DFT results

We ran PBE0-D3(BJ)//ωB97X-D3(BJ) on gaseous ZrCp2Cl (name: chlorobis(cyclopentadienyl)zirconium) (remark: not checked against measurements) and found that its vertical ionisation energy (VIE) is 6.10 eV, its adiabatic ionization energy is 6.09 eV and its vertical electron affinity is 0.24 eV. We ran r2SCAN-D4//ωB97X-D3(BJ) on gaseous Ti(OEt) (name: ethoxotitanium) (remark: not checked against measurements; a ground state's spin is unsure) and found that its vertical ionisation energy (VIE) is 6.15 eV, its adiabatic ionization energy is 5.95 eV, its vertical electron affinity is 0.52 eV and its adiabatic electron affinity is 0.56 eV. When gaseous MgCl(OtBu) (name: (tert-butoxo)chloromagnesium) is calculated with r2SCAN-D4//ωB97X-D3(BJ) (remark: not checked against measurements), the vertical ionisation energy (VIE) is 9.12 eV, the adiabatic ionization energy is 8.72 eV, the vertical electron affinity is 0.33 eV, the adiabatic electron affinity is 0.89 eV and the vertical detachment energy (VDE) of the anion is 1.74 eV. We ran r2SCAN-D4//ωB97X-D3(BJ) on gaseous CoF (name: cobalt monofluoride) (remark: not checked against measurements; a ground state's spin is unsure) and found that its vertical ionisation energy (VIE) is 8.87 eV, its adiabatic ionization energy is 8.80 eV, its vertical electron affinity is 1.51 eV and its adiabatic electron affinity is 1.53 eV. We ran B2GP-PLYP-D3(BJ)//ωB97X-D3(BJ) on gaseous P(tBu)Cl2 (name: (tert-butyl)dichlorophosphine) and found that its vertical ionisation energy (VIE) is 9.19 eV. When gaseous TaCl3(OH) (name: trichloro(hydroxo)tantalum) is calculated with ωB97M-V//ωB97X-D3(BJ) (remark: not checked against measurements), the vertical ionisation energy (VIE) is 7.58 eV, the adiabatic ionization energy is 6.79 eV and the vertical electron affinity is 0.94 eV. We ran CCSD(T)//ωB97X-D3(BJ) on gaseous TeF5 (name: tellurium pentafluoride) (remark: not checked against measurements) and found that its vertical ionisation energy (VIE) is 11.76 eV, its adiabatic ionization energy is 10.43 eV, its vertical electron affinity is 4.15 eV and its vertical detachment energy (VDE) of the anion is 5.98 eV. When gaseous Ru(EtCp)(CO) (name: carbonyl(ethylcyclopentadienyl)ruthenium) is calculated with ωB97M-V//ωB97X-D3(BJ) (remark: not checked against measurements), the vertical ionisation energy (VIE) is 6.43 eV, the adiabatic ionization energy is 6.21 eV, the vertical electron affinity is 0.82 eV, the adiabatic electron affinity is 1.06 eV and the vertical detachment energy (VDE) of the anion is 1.26 eV. When gaseous CF3C≡CF (name: tetrafluoropropyne) is calculated with r2SCAN-D4//ωB97X-D3(BJ) (remark: this method's mean absolute error is over its lab check's limit), the vertical ionisation energy (VIE) is 11.62 eV and the adiabatic electron affinity is 1.05 eV. When gaseous NiH2 (name: nickel dihydride) is calculated with PBE0-D3(BJ)//ωB97X-D3(BJ) (remark: not checked against measurements; a ground state's spin is unsure), the vertical ionisation energy (VIE) is 9.80 eV, the IE_ad (rearranged cation structure) is 7.37 eV, the vertical electron affinity is 1.19 eV and the adiabatic electron affinity is 1.70 eV. We ran CCSD(T)//ωB97X-D3(BJ) on gaseous S3 (name: trisulfur) (remark: spin-contaminated) and found that its vertical ionisation energy (VIE) is 9.73 eV and its adiabatic electron affinity is 2.44 eV. When gaseous InF3(OMe2) (name: (dimethyl ether)trifluoroindium) is calculated with ωB97M-V//ωB97X-D3(BJ) (remark: not checked against measurements), the vertical ionisation energy (VIE) is 12.04 eV, the AIE (cation is a loosely bound fragment complex) is 10.40 eV, the vertical electron affinity is 0.14 eV, the EA_ad (anion is a loosely bound fragment complex) is 1.58 eV and the vertical photodetachment energy of the anion (loosely associated fragments) is 3.84 eV. When gaseous CoOI (name: iodooxocobalt) is calculated with r2SCAN-D4//ωB97X-D3(BJ) (remark: not checked against measurements; includes a large, rough spin-orbit shift), the vertical ionisation energy (VIE) is 9.64 eV. When gaseous GaCl(OMe) (name: chloro(methoxo)gallium) is calculated with B2GP-PLYP-D3(BJ)//ωB97X-D3(BJ) (remark: not checked against measurements), the vertical ionisation energy (VIE) is 8.75 eV, the adiabatic ionization energy is 7.71 eV, the vertical electron affinity is 1.95 eV, the adiabatic electron affinity is 2.63 eV and the vertical detachment energy (VDE) of the anion is 3.24 eV. We ran r2SCAN-D4//ωB97X-D3(BJ) on gaseous IrOBr3 (name: tribromooxoiridium) (remark: not checked against measurements) and found that its vertical ionisation energy (VIE) is 9.13 eV, its adiabatic ionization energy is 9.11 eV, its vertical electron affinity is 2.67 eV, its adiabatic electron affinity is 3.35 eV and its vertical detachment energy (VDE) of the anion is 3.91 eV. We ran CCSD(T)//ωB97X-D3(BJ) on gaseous CuCl(CNMe) (name: chloro(methyl isocyanide)copper) (remark: not checked against measurements) and found that its vertical ionisation energy (VIE) is 9.32 eV, its adiabatic ionization energy is 9.35 eV, its adiabatic electron affinity is 0.45 eV and its vertical detachment energy (VDE) of the anion is 1.19 eV. When gaseous W(C6H6)(CO)2 (name: (benzene)dicarbonyltungsten) is calculated with B2GP-PLYP-D3(BJ)//ωB97X-D3(BJ) (remark: not checked against measurements), the vertical ionisation energy (VIE) is 7.15 eV, the adiabatic ionization energy is 7.00 eV, the vertical electron affinity is 1.21 eV, the adiabatic electron affinity is 1.42 eV and the vertical detachment energy (VDE) of the anion is 1.98 eV. We ran B2GP-PLYP-D3(BJ)//ωB97X-D3(BJ) on gaseous CuS (name: copper monosulfide) (remark: not checked against measurements) and found that its vertical ionisation energy (VIE) is 8.54 eV, its adiabatic ionization energy is 8.55 eV, its vertical electron affinity is 2.02 eV, its adiabatic electron affinity is 2.04 eV and its vertical detachment energy (VDE) of the anion is 2.03 eV. We ran PBE0-D3(BJ)//ωB97X-D3(BJ) on gaseous BCl3(AsH3) (name: (arsine)trichloroboron) (remark: not checked against measurements) and found that its vertical ionisation energy (VIE) is 10.06 eV, its EA_ad (anion is a loosely bound fragment complex) is 1.74 eV and its vertical photodetachment energy of the anion (loosely associated fragments) is 4.80 eV. We ran ωB97M-V//ωB97X-D3(BJ) on gaseous Zn(SiH3)2 (name: bis(silyl)zinc) (remark: not checked against measurements) and found that its vertical ionisation energy (VIE) is 8.86 eV, its adiabatic ionization energy is 8.32 eV, its adiabatic electron affinity is 0.42 eV and its vertical detachment energy (VDE) of the anion is 1.09 eV. We ran r2SCAN-D4//ωB97X-D3(BJ) on gaseous BH2(OH) (name: hydroxyborane) (remark: not checked against measurements) and found that its vertical ionisation energy (VIE) is 11.60 eV and its adiabatic ionization energy is 10.67 eV. When gaseous Ti(C5Me5)(OMe)3 (name: trimethoxo(pentamethylcyclopentadienyl)titanium) is calculated with r2SCAN-D4//ωB97X-D3(BJ) (remark: not checked against measurements), the vertical ionisation energy (VIE) is 7.37 eV, the adiabatic ionization energy is 6.78 eV, the adiabatic electron affinity is 0.18 eV and the vertical detachment energy (VDE) of the anion is 0.62 eV. When gaseous GaH3(thf) (name: trihydrido(tetrahydrofuran)gallium) is calculated with ωB97M-V//ωB97X-D3(BJ) (remark: not checked against measurements), the vertical ionisation energy (VIE) is 9.90 eV and the adiabatic ionization energy is 8.68 eV. When gaseous TiCl2Br (name: bromodichlorotitanium) is calculated with ωB97M-V//ωB97X-D3(BJ) (remark: unsure, as CCSD(T) disagrees), the vertical ionisation energy (VIE) is 9.35 eV.